adsorbate-free (111) surface of CoSi2 with Si/Co/Si as its top three atomic layers, W atom (in F5W; bonded to 5 F, and to Co of the surface) of reacted WF6 (split into F5W (on Co and Si) and F (on Si)), adsorption density 0.91 nm⁻² by RPBE ΔSCF on r²SCAN+rVV10 geometries (remark: not checked against measurements; other products may be lower; less sure for a transition metal in a compound) → tungsten 4f7/2 core-electron binding energy shift (ΔCEBE) from W bonded to 6 F in gaseous WF6, after addition of the work function of the surface without adsorbate -6.47 eV